## hafnium dioxide [Pca21], Sr_{Hf}, charge -1, spin 1/2, about C1 symmetry, nucleus: Hf with 7 O at 2.04 to 2.25 Å, 3.11 Å from the atom with the most spin
DD-PBE0 on HSE06 geometries results
remark: this charge is never the stable one; the electron may be partly the host's own
integrated spin magnetization in the atom's Voronoi volume: -0.004 electrons

## α-cristobalite SiO2(101) with 4.9 single silanols per nm², band of the antisymmetric C-H stretch of CH3 bonded to N (the lower in wavenumber of 2 such; 5 modes per cell) at the reacting site after the step Hf-O-H* + Zr(NMe2)4 → Hf-O-Zr(NMe2)3* + HNMe2 (earlier: HfCl4 binds at O-H and loses Cl as HCl, then H2O replaces the grafted group's Cl with OH, releasing HCl (three times)), 1.6 nm² cell
r2SCAN+rVV10 results
remark: not checked against measurements; the product may have lower forms
infrared band strength per cell for out-of-plane polarisation: 63 km/mol